Calculated properties

Crystal	Space group	Method	Result
Mo1 Nb3 Ti1	Cm	r²SCAN	free-carrier plasma energy without interband screening 5.14 eV; lowest of the three principal unscreened plasma energies 4.70 eV; lowest plasmon frequency 10.62 eV; −ε′/ε″ (633 nm) 0.22; solar absorptance at zero transmittance 32 %; daylight transmittance of a 10 nm film 20 %
Br1 Cl1 N2 Ti2	Pmm2	r²SCAN+rVV10	electron effective mass m* 0.45 m_e
Cu3 N3 Sc2 Ti4	C2/c	r²SCAN	nitrogen 2p occupation number per atom 4.1; EF-referenced center of mass of the occupied N 2p partial DOS -5.10 eV
Cr1 Hf2 Ir1	P4/mmm	r²SCAN	DOS at the Fermi level (SOC included) 0.59 per eV per atom; SOC-corrected cohesive energy 5.98 eV atom⁻¹